Computed values

| Crystal | Symmetry | Method | Mean density of states in a window of roughly ±0.4 eV centred on EF [states/eV per atom] |
|---|---|---|---|
| Ag₂NiAu₉ | C2/m | HSE06 | 0.292 |